Calculations on MgNiO2 (space group P4/mmm) with r2SCAN+U yield a D_calc of 5.20 g/cc and a formation energy ΔEcp relative to the most competing phases of -5 meV per atom.
Calculations on Mn3 Nb6 O11 (space group P3̄m1) with r2SCAN yield a D_calc of 6.13 g/cc, a formation energy ΔEcp relative to the most competing phases of -37 meV per atom and a cohesive energy of the solid of 6.35 eV atom⁻¹.
Calculations on ordered Cd₀.₇₅Zn₀.₂₅O (space group Cmmm) with r2SCAN yield a D_calc of 7.90 g/cc, a formation energy ΔEcp relative to the most competing phases of 70 meV per atom and a cohesive energy of the solid of 3.27 eV atom⁻¹.
With r2SCAN, we obtain for In4 Ni1 Sr1 (space group Cmcm) a D_calc of 7.13 g/cc, a formation energy ΔEcp relative to the most competing phases of 16 meV per atom, a cohesive energy of the solid of 3.07 eV atom⁻¹ and an electronic DOS g(EF) of 0.37 per eV per atom.
With r2SCAN, we obtain for Co1 Ge1 Ho1 (space group Pnma) a D_calc of 9.47 g/cc and an electronic DOS g(EF) of 0.83 per eV per atom.
With r2SCAN, we obtain for Mn1 Te7 Y4 (space group Cm) a D_calc of 5.77 g/cc, a formation energy ΔEcp relative to the most competing phases of 70 meV per atom and a cohesive energy of the solid of 4.41 eV atom⁻¹.
Calculations on Er4Pd7Ga6 (space group Im-3m) with r2SCAN yield a D_calc of 10.10 g/cc, a formation energy ΔEcp relative to the most competing phases of 1 meV per atom and an electronic DOS g(EF) of 0.47 per eV per atom.
With r2SCAN, we obtain for Ru1 Zr3 (space group P4/mmm) a D_calc of 7.73 g/cc, a formation energy ΔEcp relative to the most competing phases of 43 meV per atom, a cohesive energy of the solid of 6.16 eV atom⁻¹ and an electronic DOS g(EF) of 0.87 per eV per atom.
With r2SCAN, we obtain for K1 Mg1 P1 (space group P4/nmm) a D_calc of 2.09 g/cc, a formation energy ΔEcp relative to the most competing phases of -167 meV per atom and a cohesive energy of the solid of 2.79 eV atom⁻¹.
Calculations on B2 Nb2 Ta1 (space group P4/mbm) with r2SCAN yield a D_calc of 10.18 g/cc, a formation energy ΔEcp relative to the most competing phases of -4 meV per atom, a cohesive energy of the solid of 7.37 eV atom⁻¹ and an electronic DOS g(EF) of 0.26 per eV per atom.
Calculations on Bi1 Nb1 Ti2 (space group P4₂/mmc) with r2SCAN yield a D_calc of 8.74 g/cc, a formation energy ΔEcp relative to the most competing phases of 77 meV per atom, a cohesive energy of the solid of 4.63 eV atom⁻¹ and an electronic DOS g(EF) of 0.75 per eV per atom.
With r2SCAN+rVV10, we obtain for F1 Mo1 O4 Tm1 (space group P2₁/c) a D_calc of 6.23 g/cc and a formation energy ΔEcp relative to the most competing phases of -2 meV per atom.